DFT results

At the DFT-r2SCAN level, ZrCu4S4 [I-42m, no. 121] (+1.6% isotropic strain within the (110) plane) shows an ε(0) of 9.7.

According to DFT-r2SCAN, AgMgRbTe2 [I-4m2, no. 119] (uniaxially strained by +1% along [001]) has a calculated minimum direct band gap of 2.040 eV.

At the DFT-HSE06 level, ordered Zn0.5Mg0.5Se0.25Te0.75 [R3m, no. 160] (uniaxially strained by +2% along [11-20]) shows a calculated minimum direct band gap of 2.319 eV, an elastic strain energy of 1.920 meV per atom and a longitudinal stress in uniaxial tension (+) or compression (−) of 1.034 GPa.

At the MACE-MPA-0 (machine-learned potential) level, ordered CuZn2Ge0.5Si0.5 [P-6m2, no. 187] shows a bulk modulus B_0 of 91 GPa.

At the DFT-PBEsol level, Sc3FeO [Pm-3m] shows a magnetic moment per atom of 0.22 Bohr magnetons per atom.

According to PET-OMAD-S+D3(BJ) (machine-learned potential), Te2Se [R3m] (-1.2% biaxial strain in the (0001) plane) has an elastic strain energy of 1.394 meV per atom and a mean in-plane stress σ_∥ (positive = tensile) of -0.688 GPa.

According to SCAN+rVV10, MgIr2Ga [P4/mmm] (-1.5% biaxial strain in the (100) plane) has a density of states within about 0.2 eV of the Fermi energy of 0.262 states/eV per atom, an average Fermi velocity of 9.229 10⁵ m/s, an elastic strain energy of 8.899 meV per atom and a mean in-plane stress σ_∥ (positive = tensile) of -7.290 GPa.

At the DFT-r2SCAN level, FeCsF6 [R-3m, no. 166] shows a magnetic moment per atom of 0.38 Bohr magnetons per atom.

According to DFT-PBEsol, MoW2TaSi8 [Pmmm, no. 47] has a Debye temperature from elastic constants of 616.1 K.

According to DFT-PBEsol, K3SbTe3 [R3m, no. 160] (remark: doubtful) has an orientationally averaged electronic relative permittivity ε_r,∞ of 6.208 and a long-wavelength refractive index n_∞ averaged over polarisation directions of 2.492.

At the HSE12s level, DyCoSi3 [I4mm] shows a calculated E_gap of 0.00 eV.

According to DFT-HSE06, LaScTa2O8 [C2] (-1% biaxial strain in the (100) plane) has a calculated E_gap of 5.35 eV.

At the PBEsol+D3 level, ordered MgSe0.25Te0.75 [R3m, no. 160] (-2.4% isotropic strain within the (0001) plane) shows a calculated minimum direct band gap of 1.959 eV.

According to PET-OMat-S (machine-learned potential), Sn3C5 [P-43m, no. 215] has a mean atomic volume of 13.1 Å³ per atom.

At the DFT-HSE06 level, Co2Al2Si [P-3m1] (-2% uniaxial strain along [0001]) shows a mean atomic volume of 12.4 Å³ per atom.

At the DFT-PBEsol level, RhNiCuIn [F-43m] shows a formation energy of -0.12 eV/atom.